Simulation summary

HfTiPt2 (Amm2)
functional: r²SCAN
DOS at E$_{F}$ with SOC: 0.43 per eV per atom
cohesive energy per atom with spin-orbit coupling (SOC): 6.31 eV atom⁻¹

Ir1 V9 (C2/m)
functional: r²SCAN
DOS at E$_{F}$ with SOC: 1.16 per eV per atom
cohesive energy per atom with spin-orbit coupling (SOC): 5.06 eV atom⁻¹

In3 La2 Sn1 (Pmm2)
functional: r²SCAN
DOS at E$_{F}$ with SOC: 0.42 per eV per atom

Hf4InAsN2 (P-6m2)
functional: r²SCAN
DOS at E$_{F}$ with SOC: 0.32 per eV per atom

Au4 Ga3 In1 Sr2 (P-4m2)
functional: r²SCAN
DOS at E$_{F}$ with SOC: 0.41 per eV per atom

Au2 Pd9 Y1 (P4/mmm)
functional: r²SCAN
DOS at E$_{F}$ with SOC: 0.91 per eV per atom

As2 Ca1 Ni4 Sb1 (P4/mmm)
functional: r²SCAN
DOS at E$_{F}$ with SOC: 0.62 per eV per atom

Ir1 S8 Ti3 (R-3m)
functional: r²SCAN+rVV10
DOS at E$_{F}$ with SOC: 0.57 per eV per atom
cohesive energy per atom with spin-orbit coupling (SOC): 5.01 eV atom⁻¹